KAg$_2$VS$_4$ (I-4, #82), no spin by r2SCAN+rVV10 → D$_{calc}$ 2.89 g/cm³, cohesive energy (E$_{coh}$) 3.76 eV per atom
Li$_2$MgO$_2$ (Fdd2, #43) by HSE → theoretical E$_{gap}$ 5.7 eV
V$_4$Zn$_5$ (I4/mmm, #139) by r²SCAN → incompressibility 114 GPa
NaBeAs (P4/nmm) by HSE06, on the structure from r2SCAN+rVV10, of the electrons alone, at long wavelengths → index of refraction calculated with HSE06 2.705, Δn (HSE06) 0.323
CaTeO3 (P63mc) by GGA-PBE → net magnetization 0.0 μ_B/atom
Cs2PtI6 (Fm-3m) by GGA-PBE → D$_{calc}$ 4.98 g/cm³, decomposition energy ΔE$_d$ (compound minus competing phases) -49 meV per atom, cohesive energy (E$_{coh}$) 2.48 eV per atom
AgAlSiS$_4$ (I-4, #82) by GGA-PBE → D$_{calc}$ 3.05 g/cm³, decomposition energy ΔE$_d$ (compound minus competing phases) 19 meV per atom, cohesive energy (E$_{coh}$) 3.96 eV per atom
Fe6Rh2N (Cmmm) by r²SCAN → net magnetization 2.3 μ_B/atom